DFT results

According to r²SCAN, a Ga atom (bonded to 4 O; 2.76 Å from the defect) at an O vacancy holding one H (charge -1; as H on metal; the missing O was bonded to 1 In, 1 Ga and 1 Zn; nearest metals Zn at 2.2 Å, Ga at 2.2 Å, In at 2.5 Å, Ga at 2.8 Å and Zn at 3.1 Å) in amorphous In-Ga-Zn oxide (In:Ga:Zn = 1:4:1) (remark: such values missed their lab check; a learned potential made the glass; it may ionize in a larger cell; metals trap two of the electrons, and in HSE06 such forms are almost never as stable as charge +1) has a gallium-71 quadrupolar coupling C_Q of 17.0 MHz and an asymmetry parameter η of the electric field gradient tensor of 0.74.

At the r²SCAN level, a Ga atom (bonded to 5 O at 1.84 to 2.03 Å) in amorphous Ga-Zn oxide (Ga:Zn = 5:1) (defect-free, quenched sample 5) (remark: such values missed their lab check; a learned potential made the glass; the sign means little, as η is near 1) shows a gallium-71 quadrupolar coupling C_Q of -13.9 MHz and an asymmetry parameter η of the electric field gradient tensor of 0.94.

At the r²SCAN level, a Ga atom (bonded to 4 O; 3.70 Å from the defect) at an O vacancy holding two H (charge +2; as one H on metal and a hydroxyl; the missing O was bonded to 4 Zn; nearest metals Zn at 1.8 Å, Zn at 2.1 Å, Zn at 2.7 Å, Zn at 2.9 Å and Ga at 3.5 Å) in amorphous In-Ga-Zn oxide (In:Ga:Zn = 1:3:6) (remark: such values missed their lab check; a learned potential made the glass; the sign means little, as η is near 1) shows a gallium-71 quadrupolar coupling C_Q of 11.0 MHz and an asymmetry parameter η of the electric field gradient tensor of 0.93.

At the r²SCAN level, a Ga atom (bonded to 4 O; 3.22 Å from the defect) at an O vacancy (charge 0; the missing O was bonded to 2 Ga and 1 Zn; nearest metals Ga at 1.6 Å, Zn at 1.7 Å, Ga at 2.8 Å, Zn at 3.0 Å and Ga at 3.2 Å) in amorphous Ga-Zn oxide (Ga:Zn = 1:1) (remark: such values missed their lab check; a learned potential made the glass) shows a gallium-71 quadrupolar coupling C_Q of 13.8 MHz and an asymmetry parameter η of the electric field gradient tensor of 0.13.

According to r²SCAN, a Ga atom (bonded to 4 O at 1.78 to 1.88 Å) in non-crystalline Ga-Zn oxide of metal composition Ga:Zn = 2:1 (undefected host, quenched structure no. 4) (remark: such values missed their lab check; a learned potential made the glass) has a gallium-71 quadrupolar coupling C_Q of 29.0 MHz and an asymmetry parameter η of the electric field gradient tensor of 0.79.

At the HSE06 on r2SCAN geometries level, a Ga atom (bonded to 6 O; 3.27 Å from the defect) at an O vacancy holding two H (charge 0; as two H on metals; the missing O was bonded to 1 In and 2 Ga; nearest metals Ga at 2.0 Å, In at 2.0 Å, Ga at 2.4 Å, Ga at 3.0 Å and Ga at 3.2 Å) in amorphous In-Ga oxide (In:Ga = 1:5) (remark: such values missed their lab check; a learned potential made the glass) shows a gallium-71 quadrupolar coupling C_Q of -18.2 MHz.

At the LAK on r2SCAN geometries level, a Ga atom (bonded to 4 O; 3.43 Å from the defect) at an O vacancy holding one H (charge +1; as H on metal; the missing O was bonded to 2 In and 2 Ga; nearest metals Ga at 1.9 Å, In at 2.3 Å, Ga at 2.4 Å, In at 2.5 Å and Ga at 3.4 Å) in amorphous In-Ga oxide (In:Ga = 3:1) (remark: such values missed their lab check; a learned potential made the glass; the structure isn't a minimum in HSE06; includes a lasting rearrangement of the glass) shows a gallium-71 quadrupolar coupling C_Q of 14.0 MHz.

At the r²SCAN level, a Ga atom (bonded to 4 O; 3.25 Å from the defect) at an O vacancy holding one H (charge +1; as H on metal; the missing O was bonded to 2 Ga and 1 Zn; nearest metals Zn at 1.9 Å, Ga at 2.0 Å, Ga at 2.4 Å, Zn at 3.2 Å and Ga at 3.3 Å) in non-crystalline Ga-Zn oxide of metal composition Ga:Zn = 1:2 (remark: such values missed their lab check; a learned potential made the glass) shows a gallium-71 quadrupolar coupling C_Q of -5.5 MHz and an asymmetry parameter η of the electric field gradient tensor of 0.85.

At the LAK on r2SCAN geometries level, a Ga atom (bonded to 4 O; 1.99 Å from the defect) at an O vacancy (charge +2; the missing O was bonded to 2 In and 1 Ga; nearest metals Ga at 2.0 Å, In at 2.3 Å, In at 2.6 Å, Ga at 2.9 Å and Ga at 3.7 Å) in non-crystalline In-Ga oxide of metal composition In:Ga = 2:1 (remark: such values missed their lab check; a learned potential made the glass) shows a gallium-71 quadrupolar coupling C_Q of -13.5 MHz.

At the HSE06 on r2SCAN geometries level, a Ga atom (bonded to 5 O; 4.00 Å from the defect) at an O vacancy holding one H (charge -1; as H on metal; the missing O was bonded to 3 Ga; nearest metals Ga at 1.4 Å, Ga at 1.5 Å, Ga at 2.6 Å, Ga at 2.8 Å and Ga at 3.4 Å) in amorphous Ga2O3 (remark: such values missed their lab check; a learned potential made the glass; the structure isn't a minimum in HSE06; metals trap two of the electrons) shows a gallium-71 quadrupolar coupling C_Q of -17.0 MHz.

According to r²SCAN, a Ga atom (bonded to 6 O at 1.87 to 2.25 Å) in non-crystalline In-Ga oxide of metal composition In:Ga = 1:2 (undefected host, quenched structure no. 6) (remark: such values missed their lab check; a learned potential made the glass) has a gallium-71 quadrupolar coupling C_Q of -27.7 MHz and an asymmetry parameter η of the electric field gradient tensor of 0.39.

According to r²SCAN, a Ga atom (bonded to 4 O at 1.80 to 1.92 Å) in amorphous InGaZnO4 (cooled at 3 K/ps) (defect-free, quenched sample 6) (remark: such values missed their lab check; a learned potential made the glass) has a gallium-71 quadrupolar coupling C_Q of -22.9 MHz and an asymmetry parameter η of the electric field gradient tensor of 0.65.